DFT results

With optB86b-vdW, we obtain for monoclinic InAl₃N₃Sb (Pm, No. 6) (remark: doubtful: it includes the strain energy of another functional's geometry) a formation energy of -0.6 eV/atom. Calculations on hexagonal Mg₃ZnO₄ (P6̄m2, No. 187) with HSE yield a formation energy of -2.5 eV/atom. With GGA-PBEsol, we obtain for tetragonal CaNiN (P4₂/mmc, No. 131) a formation energy of -0.7 eV/atom. Calculations on rhombohedral Ti₃S (R3̄c, No. 167) with MS1 yield a formation energy of -0.6 eV/atom.